{"compound": "the aqueous cleavage of the Si-C bond of Si(OH)3-C2H5 (a cluster model of a low-k film, as made or after a plasma) by acid hydrolysis with H3O⁺", "system": "3 further explicit waters, etchant at 1 mol/L, dissociative path", "method": "LC-ωPBE-D3(BJ)/SMD//B3LYP-D4", "remark": "this method missed its lab check; no saddle was found, so a constrained structure stands in for it; probably too high, as the hydronium must stay beside the bond", "free energy of the second transition state (formation of the Si–O bond) relative to the isolated reactants at 25 °C [kJ/mol]": 153.8}
{"compound": "niobium subnitride (Nb2N)", "space_group": "P-31m", "system": "Y in solid solution, rich limits from the elemental reference phases or the onset of spontaneous vacancy formation, neglecting secondary compound phases", "method": "PBEsol on r2SCAN geometries", "remark": "the same calculation in r2SCAN missed its lab check", "Q (V_Nb mechanism, equilibrium, Nb-rich, from the most stable site) [eV]": 6.47, "N-rich equilibrium activation enthalpy of diffusion via V_Nb, with its most stable site as the zero of energy [eV]": 4.86}
{"compound": "hydroxylated α-cristobalite SiO2(101) (single silanols, 4.9 OH/nm²)", "system": "Al atom (bonded to 2 C and Cl, and to O of the surface) of intact adsorbed [AlMe2Cl]2, 0.61 nm⁻² coverage", "method": "r2SCAN ΔSCF on r2SCAN+rVV10 geometries", "remark": "not checked against measurements; partly dissociated, with a bond stretched by over 18%", "core-level Al 2p3/2 binding-energy shift (relative to Al bonded to 2 C and 2 Cl in gaseous [AlMe2Cl]2) [eV]": -0.60, "initial-state part of the Al 2p3/2 shift (relative to Al bonded to 2 C and 2 Cl in gaseous [AlMe2Cl]2) [eV]": -0.08, "final-state (screening) part of the Al 2p3/2 shift (relative to Al bonded to 2 C and 2 Cl in gaseous [AlMe2Cl]2) [eV]": -0.52}
{"compound": "bilayer of α-In2Se3-type In2Te3 (fourfold side up) on α-In2Se3-type In2Te3 (fourfold side down) in AbBcA BcAaB stacking", "system": "stacking order: bottom → top, anions: uppercase", "method": "DFT (LDA)", "remark": "not checked against measurements; a layer's own planes slip at some shifts, so it may keep its form only by symmetry", "d_int (distance between the layers' facing atomic planes) [Å]": 2.663, "interlayer shear mode of rigid layers [cm-1]": 17.6, "rigid-layer breathing mode frequency [cm-1]": 22.0}
{"compound": "low-k organosilicate glass (SiCOH) with a 1:3 CH3:Si ratio (Si30C10O55H30 supercell)", "system": "reaction Si-CH3 + HBr → Si-Br + CH4 of one molecule with one Si-CH3 bond, site selected as typical, Si–C distance 1.83 Å, first shell of 3 O and 1 C for the attacked Si, 3 H and 1 Si for the leaving C, Si–C–neighbor angles 109°, 111°, 112°", "method": "r2SCAN+rVV10", "remark": "the glass is a bond-switching model", "change in zero-point energy on forming the prereaction complex from the gas-phase molecule and the empty glass [eV]": 0.05, "ΔZPE‡ relative to the separated gas molecule and glass host [eV]": 0.05, "ΔZPE of reaction (free gas + empty glass → reacted glass + gas-phase by-product) [eV]": 0.07}
{"compound": "YAl3N4", "space_group": "Cm", "system": "Re on Y's site, an ordered alloy, in the growth that favours it most, with chemical potentials relative to the elements of 0 eV for Re and -2.89 eV for Y", "method": "r2SCAN with HSE06 band edges", "remark": "the host itself is unstable; the chemical potentials are unsure; an unsure finite-size correction; not checked against measurements", "defect formation energy of the +4 charge state for E_F at the valence band edge [eV]": -4.55, "defect formation energy of the +3 charge state for E_F at the valence band edge [eV]": -4.27, "defect formation energy of the -3 charge state for E_F at the valence band edge [eV]": 12.79}
{"compound": "the reaction Ti(CH3)Cl3* + SiI3* → Ti(CH3)Cl2* + SiClI3* on Si-terminated C49-TiSi2(021) (axes a < c < b)", "method": "harmonic transition-state theory on r2SCAN+rVV10//rev-vdW-DF2", "remark": "the same calculation in rev-vdW-DF2 missed its lab check on barriers; an adsorbed state has a lower form, perhaps behind a barrier; the surface itself rearranges; an adsorbate has partly split; DFT didn't follow the whole path", "lg(k_f/s⁻¹) at 200 °C, site-normalised, unit coverages": 5.7, "lg(k_f/s⁻¹) at 300 °C, site-normalised, unit coverages": 6.8, "lg(k_f/s⁻¹) at 400 °C, site-normalised, unit coverages": 7.6}
{"compound": "c-boron nitride", "system": "C_N-V_B, charge -1, spin 1/2, about Cs symmetry, nucleus: B with 4 N at 1.52 to 1.59 Å, 1.52 Å from the atom with the most spin, mean of 2 alike, the higher in isotropic coupling's size of 2 such", "method": "hybrid DFT (HSE06)", "remark": "in a test radical the isotropic part was over 25% off the all-electron value", "boron-11 hyperfine tensor eigenvalue closest to zero [MHz]": -9.04, "intermediate-magnitude principal value of A(¹¹B) [MHz]": -14.3, "largest-magnitude principal value of the ¹¹B hyperfine tensor [MHz]": -15.5, "core spin-polarisation contribution to the ¹¹B Fermi contact term [MHz]": 1.40}
{"compound": "monoclinic HfO2(001) slab confined between the (001) faces of two Ti3AlC electrodes", "system": "Ti atom (bonded to 2 C at 2.19 to 2.21 Å, 3 Al at 2.64 to 2.93 Å and 1 Hf at 3.23 Å; bonded to the added C; in the electrode's outer plane) at C on O's site (1.5 Å outside the electrode's outer plane) in a stack", "method": "LAK ΔSCF on r2SCAN geometries", "remark": "atoms' shifts narrowly missed their lab check; one small model of the interface; atoms move off their sites; the stack's own moments are left out", "Ti 2p3/2 BE (vs. E_F, calibrated to one measured line) [eV]": 454.36, "Ti 2p core-electron binding energy (CEBE) minus its mean inside the electrode without the defect [eV]": 0.25}
{"compound": "hafnium zirconate (HfZrO4)", "space_group": "Pc", "system": "C_O-Ta_Hf, polar orthorhombic phase, Hf and Zr in alternate (001) planes, charge -3, on the O site with 2 Hf at 2.13 to 2.25 Å and 2 Zr at 2.13 to 2.26 Å, atom: Ta with 1 C at 1.98 Å and 5 O at 2.11 to 2.27 Å, part of the defect", "method": "DFT (r2SCAN)", "Ta Bader charge q (ground state) [e]": 2.05}
{"compound": "bare TiN(100)", "system": "O atom (bonded to S, and to Ti of the surface; one of 2 alike) of intact adsorbed SO2, coverage 0.86 per nm²", "method": "r2SCAN+rVV10", "O-S bond distance [Å]": 1.60, "interatomic distance of the O-Ti bond (adsorbate to substrate) [Å]": 2.03, "z − z(top heavy atom of the adsorbate-free surface) [Å]": 2.0}
{"compound": "TS of the ligand exchange WOF4(g) + GeH4(g) → WH(O)F3(g) + GeH3F(g)", "system": "on the singlet surface", "method": "ωB97X-D3(BJ)", "imaginary frequency ν‡ (absolute value) [cm-1]": 277, "W–Ge bond length (additional bond between the reactants) [Å]": 3.13, "W–Ge Mayer BO (additional inter-reactant bond)": 0.17, "total Hirshfeld charge of the reactant 1 fragment [e]": -0.18}